Computed values

FeCoB₂ (Amm2) / r2SCAN / magnetic moment per atom: 0.00 Bohr magnetons per atom
Tl₂HgI₂Br₂ (Ama2) / r²SCAN+rVV10 / average Bader volume of Tl: 31.5 Å^3 / average Bader volume of Hg: 25.1 Å^3 / average Bader volume of I: 44.7 Å^3 / average Bader volume of Br: 35.6 Å^3
Sc₄IrCu₂Ga (R3̄m) / r2SCAN / N(EF) including spin-orbit coupling: 0.52 per eV per atom
Cs₂KPuI₆ (Fm3̄m) / r²SCAN+rVV10 / theoretical direct band gap: 1.08 eV
LaTa₄N₆ (Cmcm) / r2SCAN / number of 5d electrons per lanthanum atom in filled states: 1.4 / occupied La 5d band center relative to the Fermi level: -4.71 eV / number of 4f electrons per lanthanum atom in filled states: 0.3 / occupied La 4f band center relative to the Fermi level: -3.17 eV / number of 5d electrons per tantalum atom in filled states: 3.1 / occupied Ta 5d band center relative to the Fermi level: -4.63 eV
LaFeCoC₂ (I4̄m2) / r2SCAN / plasma frequency ωp: 3.82 eV / square root of the mean-square Fermi velocity: 4.24 ×10⁵ m/s / resistivity–mean free path product (ρλ): 15.1 ×10⁻¹⁶ Ω m² / lowest free-carrier plasma energy: 3.69 eV / maximum Drude plasma frequency: 4.06 eV / ρλ product along the best axis: 12.1 ×10⁻¹⁶ Ω m²
PbCo2(HPO3)3 (Cm) / r²SCAN+U / electron effective mass along [010]: 8.1 m_e
Sr₄Zn₃F₁₄ (P6̄2m) / r2SCAN / mean net atomic charge of Sr from Bader analysis: 1.73 e / mean net atomic charge of Zn from Bader analysis: 1.51 e / mean net atomic charge of F from Bader analysis: -0.82 e
potassium hexafluoroaluminate (Fm3̄m) / HSE06 / theoretical direct band gap: 8.71 eV / theoretical electronic band gap Eg with SOC included: 8.70 eV
CsCdAsSe3 (P21/c) / r²SCAN+rVV10 / nearest-neighbour bond length d(As–Se): 2.37 Å / nearest-neighbour bond length d(Cd–Se): 2.63 Å / nearest-neighbour bond length d(Cs–Se): 3.60 Å
Ca₂LaCu₆ (P6/mmm) / r2SCAN / Ca-site Vzz: -0.71 ×10²¹ V/m² / asymmetry parameter of the electric field gradient at Ca: 0.00 / magnitude of e²qQ/h at the Ca site: 0.698 MHz / highest-frequency Ca NQR line: 0.150 MHz / La-site Vzz: -6.33 ×10²¹ V/m² / asymmetry parameter of the electric field gradient at La: 0.00
Y₃SnSe₂ (Immm) / r²SCAN+rVV10 / mean atomic volume: 25.9 Å^3/atom